Simulation summary

compound, space group, case, theory, result
rhombohedral Al₈Mn₅, -, "Li atom occupying an Al lattice site (next to 7 Al and 5 Mn), 1-in-16 replacement", r²SCAN+rVV10, mean density of states in a window of roughly ±0.4 eV centred on EF 0.472 states/eV per atom; spin polarization near EF -27.63 %; net spin magnetisation per cell 28.95 Bohr magnetons; largest atomic spin magnetic moment 3.358 Bohr magnetons
CsRbCd2Sb2, P4mm, -, r2SCAN, mean density of states in a window of roughly ±0.4 eV centred on EF 0.120 states/eV per atom; polycrystalline shear modulus in the Voigt-Reuss-Hill approximation 10.07 GPa; modulus of elasticity (Hill average) 25.76 GPa; elastic stiffness coefficient c11 43.24 GPa; elastic stiffness coefficient c12 11.04 GPa; elastic stiffness coefficient c13 11.60 GPa
ordered CaAuMg₁.₅Zn₀.₅Ga, "C2, monoclinic", -, r2SCAN, mean density of states in a window of roughly ±0.4 eV centred on EF 0.379 states/eV per atom; polycrystalline shear modulus in the Voigt-Reuss-Hill approximation 33.35 GPa; modulus of elasticity (Hill average) 84.17 GPa; Voigt-Reuss-Hill Poisson ratio ν_VRH 0.262; polycrystalline P-wave velocity 4.152 km s⁻¹; transverse elastic wave velocity in the polycrystal 2.359 km s⁻¹
ScCoAl5, P4/mmm, "Mn substituting for Co, 1 in 4", HSE06, mean density of states in a window of roughly ±0.4 eV centred on EF 0.297 states/eV per atom